Calculated properties

According to PBE+D3(BJ), 3R-molybdenum diselenide has an elastic tensor component C44 of 23.62 GPa and a max. Γ phonon freq. (computed cell) of 346.1 cm-1.